Simulation summary

Cd5Hg2Se7 (space group R3m) | r2SCAN meta-GGA | theoretical density 6.173 g cm⁻³ | average nearest-neighbor distance ⟨d$_{NN}$⟩ 2.662 Å | lattice parameter a 4.354 Å | lattice parameter c 74.52 Å | Se-site bond length averaged over the 4 nearest neighbours 2.665 Å
CaZn7O12 (space group Im-3), +3% biaxial strain in the (001) plane | r2SCAN meta-GGA | theoretical density 5.433 g cm⁻³ | average nearest-neighbor distance ⟨d$_{NN}$⟩ 1.952 Å | shortest Zn–neighbor distance in the first coordination shell 1.892 Å | maximum distance from Zn to its first-shell neighbors 2.055 Å | ε$_{zz}$ (z normal to the (001) plane) -3.177 %